{"compound": "tetragonal B2 C1 Lu1 Ni2", "space_group": "No. 139", "method": "PBE+SOC", "DOS near EF (about ±0.2 eV) [states/eV per atom]": 0.486}